{"formula": "Na2HfSe3", "sg": "C2/m", "xc": "r2SCAN+rVV10", "net magnetization [μ_B/atom]": 0.0}
{"formula": "Tm2Cd6Zn", "sg": "P6/mmm", "xc": "DFT-r2SCAN", "remark": "4f moments left out", "net magnetization [μ_B/atom]": 0.0}